r2SCAN predicts that BeMo2 in I4/mcm has a density of 8.57 g/cm³, an energy above competing phases of 76 meV/atom, a cohesive energy of 5.11 eV/atom and a states at Fermi level of 0.42 per eV per atom.
r²SCAN+rVV10 predicts that La2GeSi2 in Cmcm has a density of 5.72 g/cm³, an energy above competing phases of 13 meV/atom, a cohesive energy of 5.25 eV/atom and a states at Fermi level of 0.50 per eV per atom.
r2SCAN gives Sr3Cu4Zn4 in Immm a formation energy of -0.14 eV per atom.
r2SCAN predicts that Ca3CoNb2O9 in P21/c has a largest atomic moment of 2.57 μB, a magnetisation of 0.00 T and a lead of parallel spins over the best other order of -2 meV per magnetic atom.
r2SCAN gives gamma-MoC a spin polarisation of the current, negative for the minority spin of 0.00 %, a lowest plasma frequency of any direction of 3.90 eV, a highest plasma frequency of any direction of 4.39 eV, a resistivity times mean free path of 17.2 10⁻¹⁶ Ω m², a resistivity times mean free path, along the best axis of 15.9 10⁻¹⁶ Ω m² and a resistivity times mean free path, along the worst axis of 20.6 10⁻¹⁶ Ω m².
r²SCAN linear response predicts that Fe3TbB2 in P6/mmm (transition: Néel) has a Curie-Weiss temperature by linear response of 799 K.
r2SCAN predicts that Al6Ba5O14 in Cmc2_1 has a formation energy of -3.19 eV per atom.
r²SCAN+rVV10 predicts that SnMgAsP in Cc has a shear modulus of 27 GPa and a Young's modulus of 70 GPa.
r2SCAN predicts that Zr8C2N3 in C2/m has a volume of 15.3 Å³ per atom.
r2SCAN gives Zr3N2 in R-3c a formation energy of -1.58 eV per atom.
Boltzmann equation in r²SCAN, with Te's mass set to 79 predicts that BeCu2GeTe4 in I-4 (temperature: 300, mass of: Te, mass: 79.0) has a mean lattice thermal conductivity at 300 K by the Boltzmann equation in r2SCAN, with one element's mass changed of 9.72 W/(m K), a lattice thermal conductivity in its best direction at 300 K by the Boltzmann equation in r2SCAN, with one element's mass changed of 9.74 W/(m K), a lattice thermal conductivity in its worst direction at 300 K by the Boltzmann equation in r2SCAN, with one element's mass changed of 9.71 W/(m K), a ratio of the best direction's lattice thermal conductivity to the worst's at 300 K by the Boltzmann equation in r2SCAN, with one element's mass changed of 1.00, a mean lattice thermal conductivity with one isotope of each element at 300 K by the Boltzmann equation in r2SCAN, with one element's mass changed of 9.89 W/(m K) and a mean width of the phonons, as a share of their frequency, at 300 K by the Boltzmann equation in r2SCAN, with one element's mass changed of 1.08 %.
PBEsol, with the gap widened to HSE06's predicts that Ga2SiTe in I-42d has an electronic permittivity with the gap widened to HSE06's of 12.1 and a static permittivity with the gap widened to HSE06's of 14.5.
r2SCAN predicts that the (010) surface plane of TiAlCsO4 in Imm2 has a surface energy of 0.69 J/m².
r2SCAN gives Ga2Pb2S5 in Pna2_1 a bulk modulus of 28 GPa.
r²SCAN+rVV10 predicts that ZnLiCsO2 in I-4m2 has a formation energy of -1.73 eV per atom.
r2SCAN gives gamma-Fe23C6 a magnetic moment of 1.96 μB per atom.
Boltzmann equation in r²SCAN+rVV10 predicts that Ge2Te3 in P-31m has a share of the lattice thermal conductivity that is tunnelling between modes in r2SCAN with dispersion forces at 300 K of 6.13 % and a mean width of the phonons, as a share of their frequency, in r2SCAN with dispersion forces at 300 K of 2.6 %.
strained cells' levels (r²SCAN, without spin-orbit coupling) gives MgBaO2 in P3_121 an electrons' deformation potential of 1.5 eV.
phonons alone in r²SCAN, at 300 K gives In4LaCa3 in R-3m a mean free path of electrons at 300 K in r2SCAN, with any correction for spin-orbit coupling of 4.8 nm and a phonon-limited resistivity at 300 K of 37.48 μΩ cm.
DD-r²SCANH with spin-orbit coupling gives ZnCdMg2S4 in I-42m a calculated band gap of 4.29 eV.
r²SCAN+rVV10 predicts that YIn2Se4 in R-3m has a magnetic moment of 0.00 μB per atom.
Boltzmann transport with scattering in proportion to the density of states (r²SCAN's bands fitted to HSE06's, with spin-orbit coupling) predicts that SnSr2 in Pnma (temperature: 900, bands: hse06) has a Seebeck coefficient without doping at 900 K, with scattering in proportion to the density of states of -261 μV/K.
r2SCAN predicts that Y3MgAl in P42nm has a bulk modulus of 51 GPa.
Boltzmann equation in r²SCAN, with Mg's mass set to 6 gives Al2MgO4 in P2_1/m (temperature: 300, mass of: Mg, mass: 6.0) a mean lattice thermal conductivity at 300 K by the Boltzmann equation in r2SCAN, with one element's mass changed of 10.23 W/(m K), a lattice thermal conductivity in its best direction at 300 K by the Boltzmann equation in r2SCAN, with one element's mass changed of 13.92 W/(m K), a lattice thermal conductivity in its worst direction at 300 K by the Boltzmann equation in r2SCAN, with one element's mass changed of 6.37 W/(m K), a ratio of the best direction's lattice thermal conductivity to the worst's at 300 K by the Boltzmann equation in r2SCAN, with one element's mass changed of 2.18, a mean lattice thermal conductivity with one isotope of each element at 300 K by the Boltzmann equation in r2SCAN, with one element's mass changed of 10.25 W/(m K) and a mean width of the phonons, as a share of their frequency, at 300 K by the Boltzmann equation in r2SCAN, with one element's mass changed of 3.49 %.